{"compound": "NiCuF6", "space_group": "R-3, rhombohedral", "system": "(11-20)-oriented surface, 7.3 Å thin film", "method": "PBEsol", "remark": "doubtful", "E_surf [J m-2]": 0.7}
{"compound": "wurtzite lithium bromide", "system": "(10-10)-oriented surface, 10.7 Å thin film", "method": "PBEsol", "EA [eV]": 2.2}
{"compound": "H3OBr", "space_group": "R3m, rhombohedral", "system": "ultrathin sheet, 2-layer slab", "method": "r2SCAN+D3(BJ)", "cleaving energy [J m-2]": 0.2}
{"compound": "Sc4GeAsTe2", "space_group": "P2/m", "system": "Al substituting for As, 1 in 4", "method": "HSE06", "ΔE_sub [eV]": 3.4}